Compound & Space group & System & Theory & Remark & Result \\
\hline
monoclinic GePbS$_{4}$Tl$_{2}$ & P2$_{1}$/c & (0 1 0) slab, terminated by Tl over S, 2 S (out of GeS$_{2}$), Ge (out of GeS$_{2}$), TlPb, S, S, TlPb, Tl, S, GeS$_{2}$ and GeS$_{2}$ & r2SCAN+rVV10 & - & E$_{surf}$ 0.41 J/m² \\
monoclinic P$_{4}$Zr$_{7}$ & C2/m & (0 1 0) slab, terminated by P4Zr7 over P4Zr7 & DFT-r2SCAN & - & mean in-plane tensile surface stress 2.6 N/m \\
3R-Se$_{2}$Ta & R3m & (0001) slab, terminated by Se over Ta, from the bulk band edges & r2SCAN+rVV10 & - & conduction band minimum below the vacuum level 5.42 eV \\
Zn3GaAlSe6 & R3 & Zn vacancy & DD-RSH-CAM & - & (3+/2+) CTL above the VBM 0.09 eV; (3+/2+) CTL below the CBM 3.03 eV; (2+/0) CTL above the VBM 0.39 eV; (2+/0) CTL below the CBM 2.73 eV; (0/-) CTL above the VBM 1.25 eV; (0/-) CTL below the CBM 1.87 eV \\
AgCu3O2 & R-3m & (02-21) surface, ending in O over AgCu3 & DFT-r2SCAN & - & O surface-atom displacement along the outward normal, referenced to the slab center 0.03 Å \\
orthorhombic Mg$_{2}$N$_{3}$V & Cmc2$_{1}$ & interstitial hydrogen atom (H$_{\mathrm{i}}$) & r2SCAN with HSE06 band edges & - & photoluminescence linewidth at 300 K for recombination of a valence-band hole with the defect in charge state 0 0.50 eV \\
orthorhombic CuS$_{3}$SmSr & Pnma & (1 0 0) slab, terminated by S over Sm and S, from the bulk band edges & DFT-r2SCAN & 4f levels left out & IP 5.27 eV \\
tetragonal AlCuHg$_{2}$S$_{4}$ & I$\bar{4}$ & nitrogen replacing sulfur (N$_{\mathrm{S}}$), in the growth that favours it most & r2SCAN with HSE06 band edges & - & E$_{form}$ (E$_{F}$ at midgap) 3.12 eV \\
tetragonal O$_{6}$Ta$_{2}$Ti & P4$_{2}$/mnm & - & DFT-r2SCAN & - & E$_{form}$ -3.04 eV per atom \\
Ta3AlC2 & P63/mmc & - & DFT-r2SCAN & - & DOS at the Fermi level (SOC included) 0.06 per eV per atom; cohesive energy per atom with spin-orbit coupling (SOC) 7.54 eV per atom \\
rhombohedral O$_{6}$Sr$_{3}$W & R$\bar{3}$ & oxygen vacancy (V$_{\mathrm{O}}$), site 18f at 0.03 0.18 0.41 & r2SCAN with HSE06 band edges & further charges may be stable & (2+/+) CTL above the VBM 3.35 eV; (2+/+) CTL below the CBM 1.38 eV; (+/0) CTL above the VBM 4.06 eV; (+/0) CTL below the CBM 0.67 eV \\
monoclinic O$_{8}$Ta$_{2}$Zn$_{3}$ & C2/c & (0 0 1) slab, terminated by a half-occupied layer of Zn over O, O, Ta, 2 O, Zn, 2 O, Ta, O, O, 2 Zn and O & DFT-r2SCAN & - & E$_{surf}$ 1.02 J/m² \\
monoclinic HO$_{4}$PSn & P2$_{1}$/c & nitrogen replacing oxygen (N$_{\mathrm{O}}$), site 4e at 0.49 0.08 0.77 & DFT-HSE06 & further charges may be stable & (0/-) CTL above the VBM 0.90 eV; (0/-) CTL below the CBM 3.55 eV \\
CaIrO4 & P21 & (11-1) surface, ending in O over O, O and Ca & DFT-r2SCAN & - & vacuum work function 5.89 eV \\
monoclinic Se$_{5}$Sn & C2/m & (1 0 0) slab, terminated by 2 Se over SnSe & r2SCAN+rVV10 & - & E$_{surf}$ 0.16 J/m² \\
hexagonal GeMnTa & P$\bar{6}$2m & neutral germanium vacancy (V$_{\mathrm{Ge}}$), site 1a at 0 0 0, Ge-rich & DFT-r2SCAN & - & E$_{f}$ (unrelaxed) 3.04 eV; total moment difference (final − initial) 0.0 Bohr magnetons \\
orthorhombic FTl & Pbcm & (0 0 1) slab, terminated by FTl over FTl & r2SCAN+rVV10 & - & Tl surface-atom displacement along the outward normal, referenced to the slab center 0.02 Å; F surface-atom displacement along the outward normal, referenced to the slab center -0.09 Å \\
cubic ClNa$_{3}$O & Pm$\bar{3}$m & oxygen vacancy (V$_{\mathrm{O}}$) & r2SCAN with HSE06 band edges & further charges may be stable & zero-phonon transition energy for hole capture by the q = +1 defect 1.84 eV; Franck-Condon shift d$_{FC}$ for capture of a hole by a center of charge +1 1.40 eV; avg. phonon energy (h⁺ capture at q = +1) 25 meV; S (Huang–Rhys, lower bound) for h⁺ capture at q = +1 56.8; classical activation barrier to radiationless hole capture at a centre of charge +1 0.03 eV \\
La3CuO6 & P2/m & (001) surface, ending in half a plane of LaO2 over La, from the bulk band edges & DFT-HSE06 & - & conduction band minimum below the vacuum level 3.74 eV \\
chalcopyrite GeMgSb$_{2}$ & - & interstitial hydrogen atom (H$_{\mathrm{i}}$), in the growth that favours it most & r2SCAN+rVV10 with HSE06 band edges & - & formation energy (charge +1, Fermi level at VBM) 1.16 eV; formation energy (charge 0, Fermi level at VBM) 2.00 eV; formation energy (charge -1, Fermi level at VBM) 2.17 eV \\
α-quartz O$_{2}$Si & - & magnesium replacing silicon complexed with carbon replacing oxygen (Mg$_{\mathrm{Si}}$–C$_{\mathrm{O}}$) & DFT-HSE06 & - & total magnetization for charge state q = -1 1 Bohr magnetons; total magnetization for charge state q = -2 2 Bohr magnetons \\
trigonal Mg$_{2}$Sb$_{2}$Sr & P$\bar{3}$m1 & magnesium vacancy (V$_{\mathrm{Mg}}$), in the growth that favours it most & r2SCAN+rVV10 with HSE06 band edges & - & E$_{form}$ (E$_{F}$ at midgap) 1.10 eV \\
ScZr2 & Cmcm & (100) surface, ending in Sc over Zr and, on the other side, ending in Zr over Zr & DFT-r2SCAN & - & avg. surface energy γ$_{s}$ 1.51 J/m²; average of the principal surface stresses (mean of both faces, tension positive) 2.3 N/m \\
monoclinic SSeZr & P2$_{1}$/m & - & r2SCAN+rVV10 & - & electron affinity E$_{EA}$ of the free-standing monolayer 5.21 eV; layer thickness between outermost atomic planes 3.19 Å; relaxation strain of the exfoliated layer 0.0 %; bulk interlayer spacing 6.07 Å; shortest interlayer contact 3.65 Å \\